Calculated properties

formula, space group, theory, ΔH_f [eV atom⁻¹]
Cs6NbSb3, P21/m, r²SCAN+rVV10, -0.46
Mg5O9Zn4, Cmc21, r²SCAN, -2.32
Al3Cu4GeMg8Se16, Cm, r²SCANh, -1.06
As2FeGaO8, P3221, r²SCAN+U, -1.63